Simulation summary

Task: estimate the r2SCAN+rVV10 with HSE06 band edges result for fluorine replacing tellurium in Sr₃TeS₂ in Immm (at the defect's most favorable μ limit).
Answer: defect formation energy with E_F halfway between the VBM and CBM -0.23 eV

Q: What does r2SCAN with HSE06 band edges give for an oxygen vacancy in ZnCd₂MgO₄ in Imma (8i, frac. coords. 0.23 0.25 0.49, growth conditions minimizing the defect's E_form) (remark: further charges may be stable)?
A: The defect formation energy with E_F halfway between the VBM and CBM is -0.46 eV.